First-principles data

compound  space group  case  theory  remark  result
SiBrI_ads → SiBr_ads + I_ads on silicon-terminated TaSi2(10-12)  -  -  r2SCAN+rVV10//rev-vdW-DF2  not checked against measurements; the surface itself rearranges  ΔE_rxn (species adsorbed separately) -1.04 eV
gas-phase reaction Hacac → CH3C(O)CHCCH2 + H2O  -  Hacac: acetylacetone (enol)  r2SCAN-D4//PBE0-D3(BJ)  not checked against measurements  reaction enthalpy at 298 K 184.4 kJ mol⁻¹
gaseous c-C4H7F  -  name: fluorocyclobutane  ωB97X-D3(BJ)  -  zero-point energy correction 2.838 eV
amorphous InGaZnO_x (In/Ga/Zn molar ratio 1/4/1)  -  O atom (neighbours Ga at 1.86 Å (which has 4 O), Ga at 1.87 Å (4 O), Zn at 2.32 Å (5 O), In at 2.42 Å (4 O); 3.23 Å from the defect) at an O vacancy (charge 0; the missing O was bonded to 1 In and 1 Ga; nearest metals Ga at 1.6 Å, In at 1.7 Å, Ga at 2.8 Å, Zn at 3.0 Å and Ga at 3.7 Å)  HSE06 ΔSCF on r2SCAN geometries  not checked against measurements; a learned potential made the glass  O 1s core-level binding energy shift relative to the O average in the defect-free film -0.26 eV
aqueous reaction SiF3-OB(OH)3⁻ + H3PO4 (Si–O cleavage, cluster model of borosilicate glass)  -  3 further explicit waters, etchant at 1 mol/L, associative path  ωB97M-V/SMD//B3LYP-D4  this method missed its lab check  free energy of activation ΔG_act (25 °C, max. rise from reactants or any prior minimum) 27.1 kJ mol⁻¹; per-bond log10 TST rate (rate in s⁻¹) for 1 M etchant at T = 25 °C 8.1; log_10 of the second-order transition-state theory rate constant per bond in M⁻¹ s⁻¹ (25 °C, dilute limit) 8.3
β-Si3N4(0001) covered with NH2 (6.0 nm⁻²) and NH (6.0 nm⁻²)  -  band of the N-H stretch of weakly hydrogen-bonded NH bonded to two Si (one mode per cell) at the reacting site after the step N-H* + Si(nPr)Cl3 → N-Si(nPr)Cl2* + HCl, 1.5 nm² cell  rev-vdW-DF2  the product may have lower forms  average length of the stretching bonds 1.028 Å
SiO2(101) (α-cristobalite, OSiMe3: 2.4 nm⁻², OH: 2.4 nm⁻²)  -  C atom (in C2H4O2; bonded to 3 H and C) of reacted acetic acid (turned into C3H7O2 (with CH3 from the slab, on Si)), coverage 0.61 per nm²  r2SCAN ΔSCF on r2SCAN+rVV10 geometries  its lab check passed, but had no case like this; one of several forms of this termination; other products may be lower  BE(C 1s) relative to E_vac of the surface prior to adsorption (single-line experimental calibration) 289.86 eV
β-Ga2O3  -  Va(Ga), on the Ga site with 4 O neighbours at a mean 1.84 Å, net spin 2 μB at charge +1 and 1 μB at charge 0  HISS  the same atoms are lower as another defect; one charge is never the lowest (negative U); such barriers missed their lab check, and real ones can be far lower  Marcus-theory energy barrier to electron capture, initial charge +1 0.39 eV
polar orthorhombic (Pca21) ZrO2 with Mg on 3.12% of the cation sites and compensating vacancies on 1.56% of the O sites  -  (111) film at +3% biaxial strain, one quasi-random Zr31MgO63 cell, uniform polarization reversal with oxygen crossing the cation planes, through Pbcm  DFT-LDA  not checked against measurements; the polar phase is strongly distorted  energy barrier to polarisation reversal, ΔE_b 153.5 meV per formula unit; reaction energy of polarization switching, E_final − E_initial, without dopant rearrangement 0.7 meV per formula unit; spontaneous polarization P_s (half the switched charge along c) 77.1 μC/cm²
initially bare wurtzite ZnO(10-10), after replacing 3.0 O per nm² by 2 Cl each  -  1.34 nm² cell  r2SCAN+rVV10  a rebuilt layer, which a real surface needn't reach  back-bond scission count per cell 2
MgCl2(10-14)  -  reaction Mg* + 2 Cl* + NMe3(g) → Mg vacancy + MgCl2(NMe3)(g) at a top Mg atom (originally bonded to 5 Cl), 1.56 nm² cell  rev-vdW-DF2//r2SCAN+rVV10  not checked against measurements  energy of the overall reaction per atom removed 1.79 eV
gas-phase reaction WOCl2 → WCl2 + O  -  -  RPBE//PBE0-D3(BJ)  not checked against measurements; a ground state's spin is unsure  reaction enthalpy at 298 K 747.7 kJ mol⁻¹
N dangling bond (backed by two Si) with added H near the interface of SiO2 on Si3N4  -  4.4 Å into the amorphous Si3N4 from interface 1  r2SCAN meta-GGA  one site in one model; a lower structure may be missing; not checked against measurements  passivation reaction energy at the midgap Fermi level of amorphous Si3N4, chemical potential set by H2 molecules (negative if exothermic) -1.40 eV
mono-Br-terminated Si(100)-(2×1) (one Br bonded to each dimer atom)  -  etch step (*Si)2SiBr2 + HBr(g) → (*Si)SiBr3 + *SiH (HBr breaking the Si-Si back bond; once the site has reacted with 1 HBr), 1.18 nm² cell  r2SCAN+rVV10  not checked against measurements; includes the strain of a crowded layer  binding energy of the reactant on the surface before reaction (negative if bound) -0.24 eV; reaction energy with the separated reactants as the zero of energy -0.25 eV
Al monovacancy on the mixed Al–Cu termination of C2/m CuAl(20-1)  -  top atoms shifted to the lowest form found in the cut's own cell, cell with β = 125°  r2SCAN + transition-state theory with r2SCAN vibrations  this method missed its lab check on pure metals' adatoms; its lowest form is Cu vacancy plus Cu on Al's site; this form of the face wouldn't be stable in equilibrium  lg D_defect (D in cm²/s, 300 °C, ⊥ [0-10]) -10.5; log10 surface mass diffusivity δD [cm³/s], stoichiometric crystal, across [0-10], 100 °C -27.8; log10 surface mass diffusivity δD [cm³/s], stoichiometric crystal, across [0-10], 300 °C -20.8; log10 surface mass diffusivity δD [cm³/s], stoichiometric crystal, across [0-10], 400 °C -18.9
monoclinic HfO2  P21/c  Si on Hf's site, charge -1, spin 1/2, about C1 symmetry, nucleus: Hf with 7 O at 2.03 to 2.24 Å, 3.46 Å from the atom with the most spin  r2SCAN on HSE06 geometries  the isotropic part lacks core polarization  ¹⁷⁷Hf isotropic hyperfine parameter a_iso 14.8 MHz; axial hyperfine constant b of hafnium-177 with A∥ = a + 2b 0.84 MHz